Calculated properties

Compound; Space group; Case; Functional; Vacuum work function [eV]
Mn3Ga7; C2/m; (11-1) surface; r2SCAN; 4.10
(2-1-11)-oriented Pt8Ge surface; P-31m, #162; -; r2SCAN; 5.59
(100)-oriented Zr2N surface; I4_1/amd, #141; -; r2SCAN; 3.08
Sc2Si3S; Cmcm; (010) surface; r2SCAN; 5.52